Simulation summary

Calculations on Ba<sub>2</sub>PCl (R-3m) (+4.5% uniaxial strain along [1-100], other dimensions held) with PET-OMat-S (machine-learned potential) yield a lowest optical phonon at the zone centre (negative if imaginary) of 50.45 cm⁻¹.

With DFT (PBE), we obtain for rock-salt ScN (Fm-3m) (+2% biaxial strain in the (001) plane, other dimensions held) a lowest optical phonon at the zone centre (negative if imaginary) of 218.2 cm⁻¹.

Calculations on Ge8STe7 (Pmmm) with PET-OMAD-S (machine-learned potential) yield a lowest optical phonon at the zone centre (negative if imaginary) of -117.1 cm⁻¹.

With GFN1-xTB (tight binding), we obtain for CuPt-ordered GaAlAs2 (R3m) (+3% uniaxial strain along [1-100]) a lowest optical phonon at the zone centre (negative if imaginary) of 42.27 cm⁻¹.

With PET-OMat-S (machine-learned potential), we obtain for ZrAu<sub>2</sub> (I4/mmm) a lowest optical phonon at the zone centre (negative if imaginary) of 95.79 cm⁻¹.

With vdW-DF-C09, we obtain for Li3Bi (P63/mmc) (+0.8% uniaxial strain along [11-20]) a lowest optical phonon at the zone centre (negative if imaginary) of 36.93 cm⁻¹.

Calculations on CdHgS2 (P3m1) (-3.6% biaxial strain in the (10-10) plane, other dimensions held) with Stillinger-Weber (force field) yield a lowest optical phonon at the zone centre (negative if imaginary) of 75.30 cm⁻¹.

Calculations on Hf<sub>3</sub>SnO<sub>8</sub> (Amm2) with DFT (PBEsol) yield a lowest optical phonon at the zone centre (negative if imaginary) of 17.75 cm⁻¹ and a mean electronic relative permittivity of 5.156.

Calculations on TiNb2CN2 (I4mm) with MACE-MPA-0 (machine-learned potential) yield a lowest optical phonon at the zone centre (negative if imaginary) of 108.7 cm⁻¹.

Calculations on Sb2STe2 (R3m) with PBE+D3 yield a lowest optical phonon at the zone centre (negative if imaginary) of 50.47 cm⁻¹.

With r2SCAN meta-GGA, we obtain for MgTiO3 (R3m) a lowest optical phonon at the zone centre (negative if imaginary) of -92.21 cm⁻¹.

With MACE-MPA-0+D3(BJ) (machine-learned potential), we obtain for PtS<sub>2</sub> (P-3m1) (-1% biaxial strain in the (0001) plane) (remark: doubtful: it relaxed to a cell whose proportions differ from the given one's by over 8%) a lowest optical phonon at the zone centre (negative if imaginary) of 280.5 cm⁻¹.

With DFT (PBEsol), we obtain for Ag2H6SeSO10 (#1) a lowest optical phonon at the zone centre (negative if imaginary) of 41.25 cm⁻¹, a mean electronic relative permittivity of 2.947 and a long-wavelength refractive index (mean over directions) of 1.717.

Calculations on Sr2HfGeO6 (Fm-3m) with MACE-MPA-0 (machine-learned potential) yield a lowest optical phonon at the zone centre (negative if imaginary) of -95.41 cm⁻¹.

With DFT (PBE), we obtain for SnGeC<sub>14</sub> (P-4m2) (+1% biaxial strain in the (001) plane) a lowest optical phonon at the zone centre (negative if imaginary) of 219.0 cm⁻¹ and a mean electronic relative permittivity of 7.163.

With PET-OMAD-S (machine-learned potential), we obtain for Cs<sub>2</sub>CuAlBr<sub>6</sub> (P4/mmm) a lowest optical phonon at the zone centre (negative if imaginary) of -101.8 cm⁻¹.

With LAK, we obtain for cubic LaAlO<sub>3</sub> (+4.5% biaxial strain in the (111) plane) a lowest optical phonon at the zone centre (negative if imaginary) of 94.72 cm⁻¹.

Calculations on W<sub>2</sub>MoSi<sub>6</sub> (C222) (+1.2% biaxial strain in the (100) plane) with r2SCAN meta-GGA yield a lowest optical phonon at the zone centre (negative if imaginary) of 155.3 cm⁻¹.

Calculations on CaGaSnH (P3m1) with DFT (PBE) yield a lowest optical phonon at the zone centre (negative if imaginary) of 118.1 cm⁻¹.

With DFT (PBEsol), we obtain for Mg5ZnO6 (P31m) (at 10 GPa) a lowest optical phonon at the zone centre (negative if imaginary) of 157.1 cm⁻¹, a mean electronic relative permittivity of 3.183, a long-wavelength refractive index (mean over directions) of 1.784 and a birefringence (extraordinary less ordinary index) of 0.030.

With PBE+D3, we obtain for Ga<sub>4</sub>P<sub>3</sub>As (P-4m2) a lowest optical phonon at the zone centre (negative if imaginary) of 71.57 cm⁻¹.

With DFT (PBEsol), we obtain for TiO2 (Pnma) (+2.25% shear strain between [100] and [001]) a lowest optical phonon at the zone centre (negative if imaginary) of 25.12 cm⁻¹.

Calculations on InScO3 (P3m1) with DFT-LDA yield a lowest optical phonon at the zone centre (negative if imaginary) of 140.4 cm⁻¹.

With r2SCAN meta-GGA, we obtain for MgCdSSe (P3m1) (-1.6% biaxial strain in the (10-10) plane) a lowest optical phonon at the zone centre (negative if imaginary) of 56.01 cm⁻¹, a mean electronic relative permittivity of 4.897 and a long-wavelength refractive index (mean over directions) of 2.213.

With DFT (PBEsol), we obtain for GaAlSb<sub>2</sub> (R3m) (+2.4% biaxial strain in the (0001) plane, other dimensions held) a lowest optical phonon at the zone centre (negative if imaginary) of 45.19 cm⁻¹.

With rev-vdW-DF2, we obtain for NbSe2 (P-3m1) (on the lattice of NbS2) a lowest optical phonon at the zone centre (negative if imaginary) of 159.7 cm⁻¹.

Calculations on Ga<sub>3</sub>As<sub>2</sub>Sb (Imm2) (-1% biaxial strain in the (100) plane) with DFT (PBEsol) yield a lowest optical phonon at the zone centre (negative if imaginary) of 57.73 cm⁻¹.

Calculations on WMoSe2Te2 (P-6m2) with MACE-MPA-0+D3(BJ) (machine-learned potential) yield a lowest optical phonon at the zone centre (negative if imaginary) of 15.20 cm⁻¹.

Calculations on Li<sub>2</sub>NiH<sub>4</sub> (I4/mmm) with DFT (PBE) yield a lowest optical phonon at the zone centre (negative if imaginary) of 220.1 cm⁻¹.

With MACE-MPA-0 (machine-learned potential), we obtain for Ga<sub>3</sub>PO<sub>7</sub> (R3m) a lowest optical phonon at the zone centre (negative if imaginary) of 60.20 cm⁻¹.

Calculations on InB3Sb4 (R3m) with PET-OMAD-S (machine-learned potential) yield a lowest optical phonon at the zone centre (negative if imaginary) of 32.51 cm⁻¹.

Calculations on B<sub>2</sub>NP (P3m1) (+1% uniaxial strain along [0001]) with GFN1-xTB (tight binding) yield a lowest optical phonon at the zone centre (negative if imaginary) of 270.3 cm⁻¹.